Calculated properties

Calculations on the reaction Mo(CO)6 → Mo(CO)5* + CO at a full inhibitor layer of 1,2,4-triazole (bound by triazole + OH* → C2H2N3* + H2O; 2.7 per nm²) on amorphous Al2O3 with 7.2 OH per 100 Å² of surface (supercell area of 1.11 nm²) with rev-vdW-DF2//r²SCAN+rVV10 (remark: not checked against measurements; one patch of a glass that a learned potential made; the slab has a lower form) yield a transition-state energy (relative to the separated reactants) of 0.90 eV, an activation barrier (from the adsorbed state) of 1.54 eV, a reaction energy (from the separated reactants to the adsorbed products) of 0.51 eV and a reaction energy (from the separated reactants to the separated products) of 0.77 eV.

With rev-vdW-DF2//r²SCAN+rVV10, we obtain for the reaction [C4H9N]H* + Ru(EtCp)2 → [C4H9N]Ru(EtCp)* + EtCpH (Ru(EtCp)2 = bis(ethylcyclopentadienyl)ruthenium) at a full inhibitor layer of butylamine (bound by BuNH2 → C4H10N* + ½ H2; 5.6 per nm²) on clean TiN(100) (supercell area of 1.78 nm²) (remark: not checked against measurements; a structure isn't fully relaxed; from a constrained structure, not a true saddle) a transition-state energy (relative to the separated reactants) of 7.16 eV.

With rev-vdW-DF2//r²SCAN+rVV10, we obtain for the reaction [C2H3O2]* + Mo(NtBu)2(NMe2)2 → NMe2* + [C2H3O2]Mo(NtBu)2(NMe2) (Mo(NtBu)2(NMe2)2 = bis(tert-butylimido)bis(dimethylamido)molybdenum) at a full inhibitor layer of acetic acid (bound by AcOH + OH* → C2H3O2* + H2O; 3.4 per nm²) on amorphous SiO2 with 4.1 OH per 100 Å² of surface (supercell area of 1.45 nm²) (remark: not checked against measurements; from a constrained structure, not a true saddle; one patch of a glass that a learned potential made; the slab has a lower form) a transition-state energy (relative to the separated reactants) of 0.58 eV and an activation barrier (from the adsorbed state) of 1.35 eV.

With rev-vdW-DF2//r²SCAN+rVV10, we obtain for the reaction Hf(OtBu)4 → Hf(OtBu)3* + OtBu* (Hf(OtBu)4 = tetrakis(tert-butoxo)hafnium) at a full inhibitor layer of ethanol (bound by EtOH → C2H5O* + ½ H2; 6.7 per nm²), less one molecule per cell, on bare W(110) (1.48 nm² cell) (remark: not checked against measurements; a higher saddle may lie on the way; an inhibitor lifts off the surface, over an unknown barrier; from a constrained structure, not a true saddle; includes a rearrangement of the surface; the inhibitors move aside, over an unknown barrier; the reference layer relaxed to a lower form) a transition-state energy (relative to the separated reactants) of 1.37 eV, an activation barrier (from the adsorbed state) of 2.16 eV and a shift of the transition-state energy by the inhibitor (inhibited less uninhibited surface, each at its best site) of 3.60 eV.

Calculations on the reaction O-H* + MoCl5 → O-MoCl4* + HCl at a full inhibitor layer of 3-hexyne (bound by hexyne + H* → C6H11*; 2.5 per nm²) on amorphous HfO2 with 6.7 OH per nm² (1.19 nm² cell) with optB88-vdW//r²SCAN+rVV10 (remark: not checked against measurements; an unconfirmed saddle; one patch of a glass that a learned potential made) yield a transition-state energy (relative to the separated reactants) of -0.05 eV and a shift of the transition-state energy by the inhibitor (inhibited less uninhibited surface, each at its best site) of 1.84 eV.

Calculations on the reaction Hf(NMe2)4 → Hf(NMe2)3* + NMe2* (Hf(NMe2)4 = tetrakis(dimethylamido)hafnium) at a full inhibitor layer of butanal (bound by butanal → C4H7O* + ½ H2; 3.8 per nm²), less one molecule per cell, on bare Ru(0001) (1.57 nm² cell) with rev-vdW-DF2//r²SCAN+rVV10 (remark: not checked against measurements; a higher saddle may lie on the way; the inhibitors move aside, over an unknown barrier) yield a transition-state energy (relative to the separated reactants) of -0.53 eV, an activation barrier (from the adsorbed state) of 0.02 eV and a shift of the transition-state energy by the inhibitor (inhibited less uninhibited surface, each at its best site) of 2.02 eV.

With r²SCAN+rVV10, we obtain for the reaction [C5H7O2]* + MoCp2H2 → H* + [C5H7O2]MoH(C5H5)2 (MoCp2H2 = bis(cyclopentadienyl)dihydridomolybdenum) at a full inhibitor layer of acetylacetone (enol) (bound by Hacac + NH2* → C5H7O2* + NH3; 3.4 per nm²) on amorphous Si3N4 film surface with NH2 and NH site densities of 4.3 and 4.3 nm⁻², respectively (supercell area of 1.16 nm²) (remark: not checked against measurements; a structure isn't fully relaxed; from a constrained structure, not a true saddle; its edge-sharing tetrahedra may be unusually reactive; one patch of a glass that a learned potential made; the slab has a lower form) a transition-state energy (relative to the separated reactants) of 5.70 eV and an activation barrier (from the adsorbed state) of 6.38 eV.

Calculations on the reaction Si-O + H2O → Si-OH + H-O of one molecule with one Si-O bond in amorphous La2Si2O7 (at one 1.59 Å bond picked for a low transition state, with the attacked Si bonded to 4 O, and the leaving O to 1 Si and 2 La at angles of 105° and 141° to the bond) with rev-vdW-DF2 on r²SCAN+rVV10 geometries (remark: barely checked against measurements; a learned potential made the glass; other bonds change too; probably about 0.2 eV too low, to judge by coupled cluster on molecules; the search is unsure in glasses with a metal; the attacked bond doesn't fully break; a higher saddle may lie on the way) yield a transition-state energy (relative to the free gas and the empty glass) of 0.21 eV.

With r²SCAN+rVV10, we obtain for the reaction O-H* + Ru(EtCp)2 → O-Ru(EtCp)* + EtCpH (Ru(EtCp)2 = bis(ethylcyclopentadienyl)ruthenium) on Mo native oxide, modeled as a-MoO3 with 4.1 OH/nm² (supercell area of 1.46 nm²) (remark: this method missed its lab check on barriers; one patch of a glass that a learned potential made) a transition-state energy (relative to the separated reactants) of -0.13 eV.

Calculations on the reaction [C2H5O]* + Mo(CO)6 → [C2H5O]Mo(CO)5* + CO at a full inhibitor layer of ethanol (bound by EtOH → C2H5O* + ½ H2; 5.9 per nm²), less one molecule per cell, on bare Mo(110) (1.54 nm² cell) with r²SCAN+rVV10 (remark: not checked against measurements; a structure isn't fully relaxed; from a constrained structure, not a true saddle; other bonds change too; the reference layer relaxed to a lower form; the true top may be higher) yield a transition-state energy (relative to the separated reactants) of 0.64 eV and an activation barrier (from the adsorbed state) of 4.33 eV.

Calculations on the reaction [C4H9S]* + Ta(NMe2)5 → NMe2* + [C4H9S]Ta(NMe2)4 (Ta(NMe2)5 = pentakis(dimethylamido)tantalum) at a full inhibitor layer of butanethiol (bound by BuSH → C4H9S* + ½ H2; 6.1 per nm²), less one molecule per cell, on clean copper (111) surface (supercell area of 1.48 nm²) with r²SCAN+rVV10 (remark: not checked against measurements; a surface atom is drawn up, over an unknown barrier; an inhibitor lifts off the surface, over an unknown barrier; includes a rearrangement of the surface; the top may be a constrained point on the way into the layer) yield a transition-state energy (relative to the separated reactants) of 2.55 eV.

Calculations on the reaction Si-N + HF → Si-F + H-N of one molecule with one Si-N bond in Si28B24N54C8H10 model of amorphous SiBCN with 8 at.% hydrogen (one representative bond of length 1.74 Å between the attacked Si (bound to 4 N) and the departing N (bound to 1 B and 2 Si, at 116° and 121° to the bond)) with r²SCAN+rVV10 (remark: barely checked against measurements; the glass is a bond-switching model; other bonds change too; this glass's gap and easiest reactions may be those of defects; probably about 0.2 eV too low, to judge by coupled cluster on molecules; the attacked bond doesn't fully break) yield a transition-state energy (relative to the free gas and the empty glass) of 0.78 eV and an activation barrier (from the molecule's lowest state beside the bond) of 0.70 eV.